{"compound": "gas-phase reaction SnH2 → SnH + H", "method": "ωB97M(2)//PBE0-D3(BJ)", "remark": "spin-orbit coupling is treated only roughly", "bond dissociation enthalpy at 298 K [kJ/mol]": 252.7}
{"compound": "2×1-reconstructed Ge(001), otherwise H-terminated", "system": "reaction GeH3* + H* → GeH2* + H2(g) (elimination from an adsorbed fragment; the group's H leaves with the other site's H) at the two atoms of one dimer (Ge-GeH3 and Ge-H), 2.56 nm² cell", "method": "HSE06-D3(BJ)//r2SCAN+rVV10", "remark": "not checked against measurements; the path's product lies well above the lowest", "reaction energy ΔEr to the isolated products [eV]": 1.72, "reaction energy ΔE before by-product desorption, products adsorbed [eV]": 1.66, "desorption energy E_des (gaseous product) [eV]": 0.05}
{"compound": "Si in place of one Mo atom 2.3 Å below the Mo/Si-terminated tetragonal MoSi2(110) surface", "system": "Si relaxes off the site", "method": "BEEF-vdW on rescaled rev-vdW-DF2 geometries", "remark": "the same calculation in rev-vdW-DF2 missed its lab check on pure metals; metastable, as a structure with a displaced host atom lies lower", "substitution energy of Si for Mo relative to bulk Si and bulk Mo [eV]": 3.75, "energy of segregation from the corresponding site 4.6 Å deep to this site (negative if favorable) [eV]": -0.87}
{"compound": "rutile magnesium difluoride", "system": "Mg-site Ta", "method": "HSE06", "distance between Ta and its nearest neighbor F in the +3 charge state [Å]": 1.92, "displacement of Ta from the lattice site in charge state +3 [Å]": 0.50, "distance between Ta and its nearest neighbor F in the +2 charge state [Å]": 1.93, "displacement of Ta from the lattice site in charge state +2 [Å]": 0.00, "distance between Ta and its nearest neighbor F in the +1 charge state [Å]": 2.04, "displacement of Ta from the lattice site in charge state +1 [Å]": 0.01}
{"compound": "GaN (gallium mononitride)", "system": "Fe in an interstitial position, charge +3, spin 5/2, about C3v symmetry, nucleus: Ga with 4 N at 1.84 to 2.15 Å and 1 Fe at 2.43 Å, 2.43 Å from the atom with the most spin, mean of 3 alike", "method": "r2SCAN on HSE06 geometries", "remark": "the isotropic part lacks core polarization; in a test radical the isotropic part was over 25% off the all-electron value", "gallium-69 contact hyperfine constant [MHz]": -19.7, "⁶⁹Ga anisotropic hyperfine parameter b (A∥ = a + 2b) [MHz]": -0.54}
{"compound": "non-crystalline HfO2 with fluorine at an areal density of 6.7 atoms/nm²", "system": "band of the antisymmetric Hf-O stretch of O bonded to three Hf (mixed with the Hf-F stretch of F bonded to Hf; skeletal bend at Hf bonded to F and five O; one mode per cell), 1.2 nm² cell", "method": "rev-vdW-DF2", "remark": "such values missed their lab check in r2SCAN+rVV10; one small patch, and a learned potential made the glass", "wave number (harmonic) [1/cm]": 673}
{"compound": "CH3O-covered Si-terminated NbSi2(10-12)", "system": "1.53 nm² cell", "method": "RPBE//rev-vdW-DF2", "remark": "not checked against measurements; the surface itself rearranges; may be far too high, as forms that rebuild the surface were set aside", "coverage-dependent average formation energy per adsorbate, θ = 12.4 nm⁻², relative to CH4, H2O and H2 in the gas phase [eV]": 1.61, "coverage-dependent average formation energy per adsorbate, θ = 13.0 nm⁻², relative to CH4, H2O and H2 in the gas phase [eV]": 1.71}
{"compound": "interstitial O in amorphous In-Ga-Zn-O with an In:Ga:Zn atomic ratio of 3:1:1", "system": "at a site where it rests at charge 0 as a peroxide ion, with O bonded to In at 2.16 Å, In at 2.19 Å, and O bonded to In at 2.16 Å, In at 2.19 Å, Zn at 2.48 Å", "method": "HSE06", "remark": "a learned potential made the glass; not checked against measurements, and a related check on crystals missed; a single hole may be bound too weakly; one site in one model", "trap depth Ec − Et (-1/0) [eV]": 0.55, "trap depth Ec − Et (-2/-1) [eV]": 0.73, "acceptor ionization energy (-1/0) [eV]": 1.57, "trap level Et − Ev (-2/-1) [eV]": 1.39}
{"compound": "gas-phase dissociation RuMeF2 → RuMeF + F", "method": "PBE0-D3(BJ)//ωB97X-D3(BJ)", "remark": "not checked against measurements", "dissociation energy at 0 K [eV]": 4.64}
{"compound": "Ru(0001)/TaN(111)/Ru(0001) junction with an 3-atomic-plane, Ta-terminated rock-salt TaN spacer between hcp Ru electrodes", "system": "listed from the bottom up, matched at 4:3:4 surface cells, strained by up to 0.3%, each crystal's close-packed rows turned from the last one's by 30° then 30°", "method": "RPBE", "remark": "the same calculation in r2SCAN missed its lab check; an idealized interface", "work of adhesion between the TaN and the upper Ru [J m-2]": 5.17}
{"compound": "Sc/Ta co-doped tetragonal ZrO2 (P42/nmc) with 6.25% Sc and 6.25% Ta on the cation sites", "system": "stress-free, one quasi-random Zr28Sc2Ta2O64 cell", "method": "PBEsol", "remark": "not checked against measurements", "shortest cell edge in the pseudocubic setting [Å]": 5.059, "second-longest pseudocubic lattice parameter [Å]": 5.062, "long-axis lattice parameter of the pseudocubic cell [Å]": 5.179}
{"compound": "CaF2", "space_group": "Fm-3m", "system": "interstitial Ti", "method": "HSE06", "remark": "the guest may have taken a host atom's site", "distance between Ti and its nearest neighbor F in the +4 charge state [Å]": 1.88, "distance between Ti and its nearest neighbor F in the +3 charge state [Å]": 1.94}
{"compound": "CCHC(C)CO adsorbed on the Ru (10-11) facet", "method": "RPBE//rev-vdW-DF2", "remark": "the same calculation in rev-vdW-DF2 missed its lab check", "reaction energy to form it from the gases CH4, H2O and H2 [eV]": 7.20}
{"compound": "reaction HBr + S(GeH3)(GeH2OH) → GeH2Br(OH) + SH(GeH3) in aqueous solution", "system": "undissociated molecules at 1 mol/L in pure water, no explicit solvent", "method": "r2SCAN-D4/SMD//B3LYP-D4", "remark": "checked against only a few measurements", "free energy of reaction ΔGr (T = 25 °C) [kJ/mol]": -37.7}
{"compound": "CH3C(O)CHC(CH2)O + O → CH2C(O)CHC(CH2)O + OH reaction with all species adsorbed on Mo(111)", "method": "harmonic transition-state theory on RPBE//rev-vdW-DF2", "log10 k_fwd (s⁻¹ per site, unit coverages) at 200 °C": 6.8, "log10 k_fwd (s⁻¹ per site, unit coverages) at 300 °C": 7.7, "log10 k_fwd (s⁻¹ per site, unit coverages) at 400 °C": 8.4, "log10(k_rev/s⁻¹) at 300 °C, per site at unit coverages": 7.7}
{"compound": "amorphous HfO2 film between (110)-oriented tungsten electrodes", "system": "Hf atom (bonded to 6 O at 2.04 to 2.25 Å; 3.1 Å into the amorphous HfO2 from the electrode's outer plane) in a stack", "method": "r2SCAN", "remark": "one small model of the interface; the stack has a lower, rebuilt form", "q_Bader(Hf) in the ground state [e]": 2.62, "number of extra electrons on the core-ionised atom in bands within approximately 1 eV of the Fermi level": 0.38}